| Formula | System | Functional | Shortest intermolecular Ir···C distance [Å] |
|---|---|---|---|
| solid Ir2(cod)2(OEt)2 | P2/c phase, molecular solid, 2 formula units in each primitive cell | rev-vdW-DF2 | 3.82 |